DFT results

adsorbate-free Mo(110) against non-crystalline Si₃N₄ with 4.3 NH₂ and 4.3 NH per square nanometre, initial uptake of MoCl5 after the inhibitor 1-octanethiol (100 Pa; a full layer wherever it stays), 10 Pa precursor partial pressure | transition-state theory on optB88-vdW//r2SCAN+rVV10 (no better than guessing on published processes) (remark: r2SCAN+rVV10 missed its lab check on sticking probabilities; first steps on ideal surfaces, not a film's selectivity; one patch of a glass that a learned potential made; the slab has a lower form; this approach missed its lab check on selectivity; uptake on Mo(110) is rough; uptake on Si3N4 may be too high) | log10 of the uptake rate ratio of Mo(110) to Si₃N₄ at 250 °C -26.4 | log10 of the uptake rate ratio of Mo(110) to Si₃N₄ at 400 °C -21.5 | log10 of the uptake rate ratio of Mo(110) to Si₃N₄ at 550 °C -18.0